Within r2SCAN, Ge/Si site exchange in ordered Ge0.5Si0.5S2 (I-4) (charge: 0) is found to have an energy required to interchange two atoms on nearby lattice sites of 0.06 eV. C10H12Cl2CuN4O2 (P-1) was studied in r2SCAN+rVV10, where its net spin moment equals 0.00 μ_B/atom. Within r2SCAN+rVV10 with HSE06 band edges, a Te-on-S antisite defect in Ga2S2Te (Cc) (site at 0.03 0.41 0.11, multiplicity 4, Wyckoff letter a) is found to have a photoluminescence linewidth at 300 K for recombination of a valence-band hole with the defect in charge state -2 of 0.33 eV. Within r2SCAN with HSE06 band edges, a N-for-Se substitution in Ag3PSe4 (Pmn2_1) (2a site at x = 0, y = 0.81, z = 0.07, growth conditions giving the lowest defect formation energy) (remark: further charges may be stable) is found to have an E_f(q = -1, EF = E_VBM) of 3.06 eV.